formula  symmetry  system  method  result
Cu2LaF6(110) surface  C2/m  thickness t = 7.4 Å  WC  electron affinity 5.41 eV
Zr7C2N5  P-1  neutral hydrogen interstitial, pure-element reservoirs, 28-atom supercell  r2SCAN  formation energy 1.42 eV